Formula & Case & Method & Remark & Segregation energy at the most stable site, relative to an interstitial site in bulk Ag (negative = favorable segregation) [eV] \\
\hline
H in fcc Ag at the Σ = 11 symmetric tilt boundary, GB plane (113), rotation axis [11̄0] & solute coverage of one atom per 0.70 nm² & RPBE & the same calculation in r2SCAN missed its lab check & -0.06 \\